First-principles data

formula; symmetry; case; method; remark; result
fluorite PuO2; -; nitrogen on the oxygen site, 1 in 16; HSE; doubtful: it includes the strain energy of another functional's geometry; energy of substitution -0.68 eV
Pt3TiTeSe7; No. 8; 2D form, 2 layers; r2SCAN+rVV10; doubtful; ionisation energy 5.59 eV
Fe3Pt2Ni; No. 123; (110) facet, 3.7 Å film; HSE; -; theoretical band gap Eg 0.00 eV
WNi2; No. 191; neutral carbon interstitial defect, 36-atom cell, Ni-rich; AM05; doubtful: it includes the strain energy of another functional's geometry; formation energy 0.24 eV
YAgO; No. 129; -; r²SCAN; -; "lattice parameter a 3.839 Å; c-axis length 7.497 Å; ρ 6.394 g/cc; mean NN distance 2.433 Å; average distance from Y to its 4 nearest neighbors 2.217 Å"
Al8C3N4; No. 166; selenium on the carbon site (4-fold site), 1 in 12; r²SCAN; -; energy of substitution 1.35 eV
Ti3InAl2; P4/mmm; (101) surface, 8.4 Å film; rev-vdW-DF2; -; WF 3.92 eV
Zn7S6Se; No. 160; -; DD-RSH-CAM; -; "theoretical widest gap in the density of states around EF 3.234 eV; theoretical E_gap (HOMO-LUMO) 3.234 eV"
Si5C; P-4m2; -; r²SCAN; -; "lattice parameter a 3.592 Å; c-axis length 15.26 Å"
Cu2GeS2Se; No. 44; (010) facet, 5.6 Å film; r²SCAN; -; E_vac − E_CBM 4.59 eV
Ca2Rh3CuSb4; No. 115; neutral antimony monovacancy (site 2 of 3), 30-atom cell, from the pure elements; MACE-MPA-0 (machine-learned potential); -; formation energy 1.41 eV
Sn5Ge4Si3; No. 156; bismuth on the silicon site (next to 3 Ge and 1 Sn), 1 in 9; LDA; doubtful; energy of substitution 0.04 eV
GaAlSb2; Pmn21; (100) surface, 4.3 Å film; MS1; -; E_vac − E_CBM 3.77 eV
Rh4NiIn5; No. 123; -; LDA; doubtful: it includes the strain energy of another functional's geometry; ΔHf -0.37 eV/atom
Ga8TeSe5S2; No. 156; neutral selenium monovacancy (site 1 of 5), 48-atom cell, from the pure elements; LDA; doubtful: it includes the strain energy of another functional's geometry; formation energy 2.86 eV
Li2InGaSe4; No. 82; lead on the gallium site, 1 in 5; r²SCAN; -; "theoretical widest gap in the density of states around EF 1.143 eV; theoretical E_gap (HOMO-LUMO) 0.390 eV"
Zr3CP; No. 63; (100) facet, 6.9 Å film; GGA-PBEsol; -; theoretical band gap Eg 0.00 eV
MgCdZn6O8; No. 6; phosphorus on the oxygen site (site 5 of 8), 1 in 16; r²SCAN; -; "lattice parameter a 5.706 Å; lattice parameter b 3.306 Å; c-axis length 10.79 Å; average distance from the dopant site to its 4 nearest neighbors 2.329 Å; volume change per atom 3.416 %"
Sr3AlO4F; No. 140; lanthanum on the strontium site (10-fold site), 1 in 12; GGA-PBEsol; doubtful: the moment doesn't fit the electron count, so bands are partly filled on this k-mesh; "total spin magnetic moment of the cell 0.625 μ_B; largest atomic spin magnetic moment 0.206 μ_B"
Fr2HCl; No. 166; neutral native francium interstitial, 28-atom cell; RS-DDH; doubtful; total spin magnetic moment of the cell 1 μ_B
Cu2NiGeO5; C2/m; -; GGA-PBEsol; doubtful; ΔHf -0.92 eV/atom
Zr4AlAs; No. 124; -; revTPSS; -; mean density of states in a window of roughly ±0.4 eV centred on EF 0.669 states/eV per atom
Ca2La4As3N2; I4/mmm; neutral La vacancy, 33-atom cell; r2SCAN+D3(BJ)+SOC; -; mean density of states in a window of roughly ±0.4 eV centred on EF 0.065 states/eV per atom
hexagonal Ga2S3; P61; Al substituting for Ga (site 2 of 2), 1 in 12; PET-OMat-S (machine-learned potential); -; energy of substitution -0.97 eV
Sr2Ca6IrPd; No. 225; neutral nitrogen interstitial defect, 40-atom cell; HISS; -; mean density of states in a window of roughly ±0.4 eV centred on EF 0.566 states/eV per atom
Ir3Zn2Ga; No. 65; -; GGA-PBEsol; -; mean density of states in a window of roughly ±0.4 eV centred on EF 0.490 states/eV per atom
MgV2O5; Cmcm; -; DD-r2SCANH; -; "theoretical widest gap in the density of states around EF 4.161 eV; theoretical E_gap (HOMO-LUMO) 4.161 eV; largest atomic spin magnetic moment 0.803 μ_B"
UCu2P2; No. 164; -; GGA-PBEsol; doubtful; ΔHf -0.52 eV/atom
Ti3PtC2; P63/mmc; N substituting for C, 1 in 16; HSE; -; mean density of states in a window of roughly ±0.4 eV centred on EF 0.399 states/eV per atom
K2NaInBr4; No. 10; neutral potassium monovacancy (site 2 of 2), 32-atom cell, from the pure elements; r2SCAN+D3(BJ); -; formation energy 3.70 eV
Ca2HfIr3; No. 194; neutral hafnium monovacancy, 36-atom cell; r²SCAN; -; mean density of states in a window of roughly ±0.4 eV centred on EF 0.613 states/eV per atom
ScTi3In3; P63/m; (0001) surface, 11.7 Å film; HISS; -; WF 4.09 eV